Computed values

r2SCAN+SOC predicts that the Hf₃P (010) surface (space group Cmcm, orthorhombic) (15.4 Å film) has a calculated band-gap energy of 0.00 eV. r2SCAN gives a neutral missing magnesium atom (v_Mg) in MgCa₅ (space group P6̄2m, hexagonal) (36-atom cell) a mean outward relaxation of the nearest neighbours around the defect of 0.045 Å and a largest atomic shift in the host crystal of 0.047 Å. PBEsol predicts that iron replacing cobalt (Fe_Co) (13-fold site) in Co₂Ti₃ (space group P4/mmm, tetragonal) (1 in 16) has a unit-cell edge length a of 2.942 Å, a lattice parameter c of 15.49 Å, an average distance from the dopant site to its 13 nearest neighbors of 2.690 Å and a relative variation of the volume per atom of -0.005 %. HSEsol predicts that a neutral nitrogen self-interstitial (Nᵢ) in B₃N₂As (space group P3m1, trigonal) (48-atom cell) has a density of states N(E) averaged over approximately EF ± 0.4 eV of 0.038 states/eV per atom.